Within PBEsol, Fe₃NiB₂ [Cmcm] (under biaxial strain of +2% in the (001) plane, other dimensions fixed) is found to have a density of electronic states g(E) within roughly 0.4 eV on either side of the Fermi level of 0.798 states/eV per atom, a degree of spin polarisation around E_F of -18.57 %, a highest spin magnetic moment among all atomic sites of 1.937 Bohr magnetons, an energy difference ΔE with respect to the unstrained lattice of 12.70 meV atom⁻¹ and an average in-plane stress (σ_xx + σ_yy)/2 (tensile > 0) of 11.29 GPa. In [Pm-3m] was studied in r2SCAN, where its density of electronic states g(E) within roughly 0.4 eV on either side of the Fermi level equals 0.529 states/eV per atom. TaW₅N₆ [Cm] was studied in PW91, where its density of electronic states g(E) within roughly 0.4 eV on either side of the Fermi level equals 0.479 states/eV per atom. W₂V₂S₅Te₃ [Cm] (biaxial ε_∥ = +1.2%, (100) plane) was studied in rev-vdW-DF2, where its density of electronic states g(E) within roughly 0.4 eV on either side of the Fermi level equals 0.437 states/eV per atom. alpha-Ta₅Si₃ [I4/mcm] was studied in SCAN, where its density of electronic states g(E) within roughly 0.4 eV on either side of the Fermi level equals 0.348 states/eV per atom. Within PBE+D3(BJ), WMo₂VS₈ [Imm2] ([001]–[010] shear strain: +2.25%) is found to have a density of electronic states g(E) within roughly 0.4 eV on either side of the Fermi level of 0.235 states/eV per atom, an energy difference ΔE with respect to the unstrained lattice of 0.490 meV atom⁻¹ and a shear stress of 0.400 GPa. Within PBE, TiNb [Pm-3m] is found to have a density of electronic states g(E) within roughly 0.4 eV on either side of the Fermi level of 1.738 states/eV per atom. Within r2SCAN, Ge₂Si₅C₅ [Cm] is found to have a density of electronic states g(E) within roughly 0.4 eV on either side of the Fermi level of 0.262 states/eV per atom. Within LDA, Pb₃P₂As₄Cl₄ [P3m1] (under an applied pressure of 2 GPa) (remark: doubtful) is found to have a density of electronic states g(E) within roughly 0.4 eV on either side of the Fermi level of 0.189 states/eV per atom. Within PBEsol, Cd₃Al₂O₆ [R3m] (at the lattice parameters of Cd₃Ga₂O₆) (remark: doubtful) is found to have a density of electronic states g(E) within roughly 0.4 eV on either side of the Fermi level of 0.041 states/eV per atom. LiLaVAs₂ [Pmmm] (alternating spin-up and spin-down (100) planes) was studied in PBEsol, where its density of electronic states g(E) within roughly 0.4 eV on either side of the Fermi level equals 0.720 states/eV per atom, its highest spin magnetic moment among all atomic sites equals 1.852 Bohr magnetons and its energy relative to the ferromagnetically initialized configuration equals 73.13 meV per V atom. Within PBEsol, Ni₁₀Zn₃Si₃ [Amm2] (biaxial ε_∥ = +1.5%, (010) plane) is found to have a density of electronic states g(E) within roughly 0.4 eV on either side of the Fermi level of 0.529 states/eV per atom, an energy difference ΔE with respect to the unstrained lattice of 1.983 meV atom⁻¹ and an average in-plane stress (σ_xx + σ_yy)/2 (tensile > 0) of 1.909 GPa.